Calculated properties

Ca$_3$Ga$_2$Ge$_3$ (Cmcm) by DFT (r2SCAN) -> electron occupation of the 4s subshell per gallium atom 1.2, barycentre of the filled part of the Ga 4s band referenced to the Fermi energy -6.82 eV, electron occupation of the 4p subshell per gallium atom 2.5, barycentre of the filled part of the Ga 4p band referenced to the Fermi energy -3.06 eV, electron occupation of the 4s subshell per germanium atom 1.4, barycentre of the filled part of the Ge 4s band referenced to the Fermi energy -8.66 eV
Pd$_4$Pt$_3$Zn$_2$ (C2/m) by DFT (r2SCAN) -> plasma frequency 4.19 eV, rms band velocity at the Fermi level 3.34 ×10⁵ m/s, bulk resistivity × electron mean free path 10.6 ×10⁻¹⁶ Ω m², lowest plasma frequency ω$_p$ 2.90 eV, maximum Drude plasma frequency 4.84 eV, best-axis ρλ 7.98 ×10⁻¹⁶ Ω m²
MnTiO$_4$ (P2/c) by r2SCAN+U -> max. atomic-sphere spin moment m$_s$ 2.59 μ_B
ullmannite-type PdSbS by hybrid DFT (HSE06) -> computed E$_g$ (with SOC) 0.00 eV
YbPdSn (Pnma) by DFT (r2SCAN) -> unscreened Drude plasma frequency ħω_p 3.10 eV, lowest unscreened intraband plasma energy over electric-field directions 2.68 eV, lowest plasmon energy 13.18 eV, plasmonic figure of merit −ε′/ε″ at 633 nm 0.18, solar absorptance of an opaque sample 42 %, luminous transmittance of a 10 nm thick film 34 %
K2MnH9 (P-62m) by DFT (r2SCAN) -> formation energy -0.17 eV atom⁻¹
Tm5Ir2 (C2/c) by DFT (r2SCAN) -> plasma frequency 1.91 eV, rms band velocity at the Fermi level 2.07 ×10⁵ m/s, bulk resistivity × electron mean free path 30.9 ×10⁻¹⁶ Ω m², lowest plasma frequency ω$_p$ 1.61 eV, maximum Drude plasma frequency 2.21 eV, best-axis ρλ 24.7 ×10⁻¹⁶ Ω m²
β-K$_2$Te$_2$ by r2SCAN+rVV10 -> E above hull 17 meV atom⁻¹, cohesive energy (E$_{coh}$) 2.71 eV atom⁻¹, volumetric mass density 3.41 g/cm³, formation energy with SOC -0.992 eV atom⁻¹